Calculated properties

Compound, System, Functional, Remark, Minimum In–O bond length [angstrom], Maximum bond distance r_max(In–O) [angstrom], Distance from surface In to the bonded Cl atom of the adsorbate [angstrom]
bare bixbyite In2O3(111), "surface In atom (bonded to 5 O, and to Cl of the adsorbate; 0.9 Å below the adsorbate-free surface's top heavy atom; one of 2 alike) beside reacted Cl2 (split into Cl (on O) and Cl (on In)), coverage 0.56 per nm²", r2SCAN+rVV10, other products may be lower, 2.11, 2.32, 2.63